Hf₃GaN₂ (P6₃/mmc, #194) | MACE-MPA-0 (machine-learned potential) | elastic constant C44: 110.1 GPa | Poisson's ratio (Hill): 0.268
Fe₇Ir (I4/mmm, #139) | MACE-MPA-0 (machine-learned potential) | elastic constant C44: 123.7 GPa | Poisson's ratio (Hill): 0.309 | speed of sound (longitudinal, polycrystalline): 5.654 km s⁻¹ | transverse elastic wave velocity in the polycrystal: 2.975 km s⁻¹ | θD from elastic constants: 428.1 K
CoTeBr (R3m) | rVV10 | elastic constant C44: 7.44 GPa | Poisson's ratio (Hill): 0.293
ScTa₂Ga₄ (I4/mmm, #139) | MACE-MPA-0 (machine-learned potential) | elastic constant C44: 49.30 GPa | Poisson's ratio (Hill): 0.290 | speed of sound (longitudinal, polycrystalline): 4.640 km s⁻¹ | transverse elastic wave velocity in the polycrystal: 2.522 km s⁻¹ | θD from elastic constants: 324.4 K